{"compound": "the gas-phase reaction CrCp(CO)2(NO) → CrCp(CO)2 + NO", "method": "PBE0-D3(BJ)", "R(Cr-N_LG) in the reactant, LG = leaving group [Å]": 1.661, "overall Wiberg-Mayer bond order between the leaving ligand and the rest of the complex": 1.45, "relaxed force constant of the cleaved bond, before cleavage [N/m]": 576, "net Bader charge on the leaving group in the reactant [e]": -0.43, "De (frozen fragment geometries) [kJ/mol]": 308}